Task: estimate the rev-vdW-DF2 result for the nitrogen atom adsorbed on the Al termination of Al$_3$Ti(110) (1.4 N atoms/nm², most stable site).
Answer: signed vertical distance of N above the clean slab's top atoms 0.47 angstrom, shortest N–Al distance 1.85 angstrom, shortest N–Ti distance 1.89 angstrom and Bader charge on N -1.93 e